When TlAuCl4 (space group C2/c) is calculated with r²SCAN+rVV10, the volumetric mass density is 5.56 g cm⁻³, the formation energy ΔE_cp relative to the most competing phases is -43 meV atom⁻¹ and the cohesion energy is 2.70 eV/atom.

When orthorhombic V3CaO7 (space group Pnma) is calculated with r²SCAN+U, the volumetric mass density is 3.53 g cm⁻³ and the formation energy ΔE_cp relative to the most competing phases is -1 meV atom⁻¹.

We ran r²SCAN+rVV10 on monoclinic K2BrCl5 (space group P21/m) and found that its volumetric mass density is 2.57 g cm⁻³, its formation energy ΔE_cp relative to the most competing phases is -4 meV atom⁻¹ and its cohesion energy is 2.51 eV/atom.

We ran DFT (r2SCAN) on monoclinic BiNaP2Se6 (space group Pc) and found that its volumetric mass density is 4.94 g cm⁻³, its formation energy ΔE_cp relative to the most competing phases is 19 meV atom⁻¹ and its cohesion energy is 2.97 eV/atom.